First-principles data

Task: estimate the r2SCAN result for rhombohedral Zn₂Mn₂KP₃ in R3̄m.
Answer: calculated direct gap Eg^dir 0.79 eV

Q: What does r2SCAN give for tetragonal AlDy₂FrO₅ in I4/mcm (remark: 4f moments left out)?
A: The magnetization M is 0.00 μB/atom.